formula	space group	functional	result
hafnium phosphide (Hf₃P₄)	C2/m, #12	r2SCAN meta-GGA	average distance from the P site to its first coordination shell 2.607 Å
magnesium copper bismuth antimonide (Mg₂Cu₂BiSb)	P-4m2, #115	HSE06 hybrid DFT	min. optical phonon freq. at Γ (imag. as negative) 50.53 cm^-1